bare Mo(110), surface Mo atom (bonded to 10 Mo, and to C, O and S of the adsorbate; 0.1 Å above the adsorbate-free surface's top heavy atom) beside intact adsorbed COS, coverage 0.89 per nm² / PBEsol ΔSCF on r²SCAN+rVV10 geometries (remark: its lab check passed, but had no case like this; partly dissociated, with a bond stretched by over 18%; at best metastable, as a reacted form is lower) / core-level Mo 3d5/2 binding energy (from the Fermi level, calibrated to one measured line) 227.86 eV / core-level Mo 3d5/2 binding-energy shift (relative to the substrate's own line) -0.03 eV